First-principles data

Calculations on a freestanding sheet of GaSnSbS₄ with PBEsol yield an average electron effective mass of 0.50 m_e.